Computed values

formula & space group & system & theory & remark & result \\
\hline
monoclinic Al$_{8}$As$_{5}$Ga$_{2}$P$_{4}$Sb & C2 & - & HSE06 & - & mean distance from As to its 4 nearest neighbours 2.448 Å; mean distance from Sb to its 4 nearest neighbours 2.584 Å \\
monoclinic SSeSn & C2/c & isolated sheet, number of layers: 1 & LDA & - & electron affinity 5.45 eV \\
tetragonal CaMg$_{2}$Pd$_{9}$ & P4/mmm & neutral Ca-on-Pd antisite defect (Ca$_\text{Pd}$) (site 2 of 4), supercell size: 24 atoms, reference: pure elements & vdW-DF-cx & doubtful: it includes the strain energy of another functional's geometry & formation energy -0.80 eV \\
monoclinic OsSbTe & P2$_{1}$/c & (001) facet, 9.2-Å-thick slab & HSE06 & doubtful: it includes the strain energy of another functional's geometry & surface energy 1.22 J/m² \\
tetragonal AgBaFSe & P4/nmm & (100) facet, 4.3-Å-thick slab & HSE06 & - & calculated band gap 2.09 eV \\
tetragonal MgScZr$_{2}$ & P4mm & (110) facet, 8.9-Å-thick slab & HSE03 & doubtful: it includes the strain energy of another functional's geometry & surface energy 1.35 J/m² \\
hexagonal Ge$_{2}$SiTa$_{3}$V$_{3}$ & P$\bar{6}$2m & - & r2SCAN & - & density of states within about 0.4 eV of the Fermi level 0.392 states/eV per atom; spin polarisation near the Fermi level -19.49 %; shear modulus (Hill average) 114.3 GPa; Young's modulus (Hill average) 287.7 GPa; elastic constant C11 342.6 GPa; elastic constant C12 123.9 GPa \\
ScRh2Si2 & I4/mmm & (100) surface, 7.9 Å film & r2SCAN & - & work function 4.47 eV \\
rhombohedral Ir$_{3}$NiZr$_{2}$ & R$\bar{3}$m & - & r2SCAN & - & formation energy -0.75 eV per atom \\
orthorhombic AuPt$_{3}$ & Pmmm & neutral Pt vacancy (V$_\text{Pt}$) (next to 4 Au and 8 Pt), 32-site supercell & MS-B86bl & - & density of states within about 0.4 eV of the Fermi level 1.249 states/eV per atom \\
rhombohedral F$_{6}$HgMn & R$\bar{3}$ & neutral H interstitial defect (H$_\text{i}$), supercell size: 32 atoms, reference: pure elements & PBEsol & - & formation energy -0.51 eV \\
tetragonal Fe$_{2}$NiW & P4/mmm & - & PBEsol & - & density 12.84 g/cm³; mean distance to the nearest neighbour 2.519 Å; mean distance from Fe to its 12 nearest neighbours 2.530 Å; mean distance from Ni to its 12 nearest neighbours 2.530 Å \\
monoclinic potassium chromite & C2/m & Pt incorporated on the Cr sublattice (Pt$_\text{Cr}$), on 1 of 8 sublattice sites & PBEsol & - & largest spin moment on one atom 2.720 μB \\
monoclinic CN$_{3}$Ti$_{6}$V$_{2}$ & Cm & P incorporated on the N sublattice (P$_\text{N}$) (site 2 of 3), with 16.7% phosphorus & r2SCAN & - & lattice constant a 9.804 Å; lattice constant b 4.113 Å; lattice constant c 8.526 Å; mean distance from the doped site to its 6 nearest neighbours 2.263 Å; change in volume per atom 4.850 % \\
rhombohedral ClHLi$_{2}$ & R$\bar{3}$m & (11$\bar{2}$0) facet, 15.0-Å-thick slab & HSE06@PBE & - & calculated band gap 4.69 eV \\
monoclinic IrRhW & P2$_{1}$/m & (010) facet, 10.8-Å-thick slab & HSE06 & doubtful: it includes the strain energy of another functional's geometry & surface energy 2.88 J/m² \\
wolframite-type scandium tantalate & - & Nb incorporated on the Ta sublattice (Nb$_\text{Ta}$), on 1 of 4 sublattice sites & LDA & - & calculated widest gap near the Fermi level 3.642 eV; calculated gap between filled and empty levels 3.642 eV \\
tetragonal CdO$_{3}$Zn$_{2}$ & I$\bar{4}$m2 & (100) facet, 6.6-Å-thick slab & WC & - & electron affinity 4.42 eV \\
trigonal Hf$_{6}$NO & P$\bar{3}$1c & P incorporated on the N sublattice (P$_\text{N}$), on 1 of 4 sublattice sites & PBEsol & - & substitution energy 2.53 eV \\
trigonal Al$_{3}$CuLa$_{3}$Si$_{2}$ & P31m & Ga incorporated on the Si sublattice (Ga$_\text{Si}$), on 1 of 6 sublattice sites & PBEsol & - & substitution energy 0.30 eV \\
rhombohedral Mg$_{2}$STe$_{4}$Zn$_{3}$ & R3m & (11$\bar{2}$0) facet, 8.6-Å-thick slab & MS0 & - & ionization potential 5.52 eV \\
orthorhombic B$_{4}$Co$_{2}$La$_{2}$Rh$_{3}$ & Fmmm & neutral Rh-on-La antisite defect (Rh$_\text{La}$), 33-site supercell & vdW-DF-cx & - & density of states within about 0.4 eV of the Fermi level 0.371 states/eV per atom \\
CuPt$_{2}$ & - & (001) slab, approximately 11 Å thick & HSE06 & - & calculated band gap 0.00 eV \\
cubic CrIr$_{3}$ & Pm$\bar{3}$m & Co incorporated on the Ir sublattice (Co$_\text{Ir}$), on 1 of 24 sublattice sites & PBEsol & - & density of states within about 0.4 eV of the Fermi level 0.786 states/eV per atom; spin polarisation near the Fermi level 36.58 %; net spin moment of the cell 9.399 μB; largest spin moment on one atom 1.659 μB \\
tetragonal AgAuIn & I4mm & (110) facet, 4.5-Å-thick slab & PBEsol & - & mean distance to the nearest neighbour 2.788 Å; distance between the film's outermost nuclei 2.706 Å; shortest distance between two atoms 2.770 Å \\
monoclinic GeO$_{8}$SrV$_{2}$ & C2/m & (100) facet, 4.2-Å-thick slab & r2SCAN & - & ionization potential 6.64 eV \\
orthorhombic CaCsH$_{4}$Rb & Cmcm & - & HSE06 & - & mean distance from Rb to its 9 nearest neighbours 3.178 Å \\
trigonal Ni$_{2}$P$_{2}$Ta & P$\bar{3}$m1 & - & PBEsol & - & lowest optical phonon at the zone centre (negative if imaginary) 145.3 cm⁻¹ \\
trigonal CaMg$_{8}$Y$_{3}$ & P3m1 & neutral Y vacancy (V$_\text{Y}$) (next to 3 Ca, 12 Mg and 1 Y), supercell size: 36 atoms, reference: pure elements & PET-OMat-S (machine-learned potential) & - & formation energy 1.25 eV \\
monoclinic AlN$_{6}$Sc$_{3}$Y$_{2}$ & Pm & P incorporated on the N sublattice (P$_\text{N}$) (site 1 of 6), on 1 of 12 sublattice sites & r2SCAN & - & lattice constant a 5.726 Å; lattice constant b 3.395 Å; lattice constant c 8.089 Å; mean distance from the doped site to its 6 nearest neighbours 2.490 Å; change in volume per atom 9.214 % \\
trigonal AlAsIn$_{2}$Sb$_{2}$ & P3m1 & neutral Al-on-Sb antisite defect (Al$_\text{Sb}$) (site 3 of 4), 36-site supercell & HSE06 & - & calculated gap between filled and empty levels 0.000 eV \\
trigonal AsO$_{6}$PbV & P312 & (11$\bar{2}$0) facet, 10.0-Å-thick slab & LDA & - & calculated smallest direct gap 1.546 eV \\